Formula  Symmetry  Method  Result
CuUBr6  C2  r2SCAN+rVV10  volume 30.9 Å³/atom
CoGe4PdY2  Amm2  r²SCAN  compression modulus 111 GPa
Ba4Hg3Tl  I4/mmm  r²SCAN  mean net atomic charge of Ba from Bader analysis 1.14 e; mean net atomic charge of Hg from Bader analysis -1.10 e; mean net atomic charge of Tl from Bader analysis -1.25 e
RhZnZr  P-62m  r²SCAN  interband ε2 at 3 eV 17; interband ε2 at 5 eV 9.2